Simulation summary

LDA gives CrIrAu2 [P4/mmm] (remark: doubtful: it includes the strain energy of another functional's geometry) an energy of mixing from CrIr3 and CrAu3 in the Pm-3m structure of 215.3 meV/atom.